Simulation summary

According to rev-vdW-DF2, RuCl₂(CO)₃ on I-precovered (4.1 I/nm²) Ru/Si-terminated CsCl-type RuSi(110) (0.97 nm² cell) has a nearest-neighbour Cl_ads–Ru_surf distance of 2.51 Å, a d<sub>max</sub>(Ru-C) within the adsorbate of 1.91 Å, a C-O bond length of the adsorbed species of 1.15 Å and a d<sub>max</sub>(Ru-Cl) within the adsorbate of 2.46 Å.
At the rev-vdW-DF2 level, BCl3 adsorbed on bare RuO2(110) (coverage 0.85 per nm², intact) (remark: at best metastable, as a reacted form is lower in r2SCAN+rVV10) shows a shortest interfacial Cl-Ru bond, adsorbate Cl to substrate Ru of 2.42 Å.